Simulation summary

Task: estimate the PET-OMat-S (machine-learned potential) result for Pb3Ge3S2Se4 (P-3m1, #164).
Answer: bulk modulus 51 GPa

Q: What does rev-vdW-DF2 give for ordered Mo0.25W0.75S2 (Imm2, #44)?
A: The hole mass (harmonic mean over directions) is 0.716 m_e.

Task: estimate the SOGGA result for Lu2Fe2O3Se2 (I4/mmm, #139) (remark: doubtful: it includes the strain energy of another functional's geometry).
Answer: formation energy -1.87 eV per atom

Q: What does MACE-MPA-0 (machine-learned potential) give for CaAl2Bi2 (P6_3/mmc, #194) (on the lattice of CaIn2Bi2)?
A: The shear modulus (Hill average) is 12.77 GPa, the Young's modulus (Hill average) is 31.62 GPa, the elastic constant C11 is 37.90 GPa, the elastic constant C12 is 11.28 GPa, the elastic constant C13 is 11.27 GPa and the elastic constant C33 is 37.85 GPa.

Q: What does LDA give for Nb4CrFeB4 (P4/m, #83)?
A: The formation energy is -0.67 eV per atom.

Task: estimate the rev-vdW-DF2 result for YHfNi2 (P4/mmm, #123).
Answer: formation energy -0.46 eV per atom

Q: What does HSE06@PBE give for potassium hexabromoplatinate(IV) (K2PtBr6) (P4/mnc, #128) (+2.25% biaxial strain in the (001) plane, other dimensions held)?
A: The theoretical smallest direct gap is 2.431 eV.

Q: What does PBE0 give for ordered In0.25Ga0.75P0.25Sb0.75 (Amm2, #38) (+1.5% biaxial strain in the (100) plane)?
A: The onset of strong absorption (10 per μm) is 2.305 eV, the reflectance at 589 nm is 34.81 %, the refractive index at 589 nm is 3.847, the refractive index at 193 nm is 1.496 and the extinction coefficient at 193 nm is 2.857.

Q: What does mBEEF give for Ta3C (Cmcm, #63)?
A: The density of states within about 0.2 eV of the Fermi level is 0.450 states/eV per atom.

Q: What does WC give for MgLuCu2 (Fm-3m, #225)?
A: The density of states within about 0.2 eV of the Fermi level is 0.685 states/eV per atom and the mean Fermi velocity is 5.353 10⁵ m/s.

Q: What does PET-OMAD-S (machine-learned potential) give for InGa3Al3P7 (R3m, #160)?
A: The elastic constant C44 is 35.30 GPa, the Poisson's ratio (Hill average) is 0.278, the Vickers hardness (empirical estimate) is 6.117 GPa, the longitudinal speed of sound in a polycrystal is 6.118 km/s, the transverse speed of sound in a polycrystal is 3.395 km/s and the elastic Debye temperature is 408.2 K.

Q: What does evGW0@PBEsol give for RuO4 (C2/c)?
A: The theoretical band gap is 5.20 eV.

Task: estimate the r²SCAN result for Mn6AlGe (P-6m2) (remark: not the ground state).
Answer: transverse speed of sound in a polycrystal 3.275 km/s and elastic Debye temperature 439.6 K

When unstrained CdSe (wurtzite, P63mc) is measured, the band gap is 1.73 eV.
Task: estimate the DD-r2SCANH result for wurtzite CdSe (P63mc) (+2.4% uniaxial strain along [1-100], other dimensions held).
Answer: theoretical smallest direct gap 1.826 eV

Q: What does v2-sregTM give for B2 NiMn (-2% uniaxial strain along [001])?
A: The density of states within about 0.2 eV of the Fermi level is 0.693 states/eV per atom, the mean Fermi velocity is 3.341 10⁵ m/s, the spin polarisation near the Fermi level is -59.98 % and the largest spin moment on one atom is 3.532 μB.

Q: What does GLLB-SC give for lead orthosilicate (Pb2SiO4) (Pnma, #62)?
A: The theoretical smallest direct gap is 5.600 eV.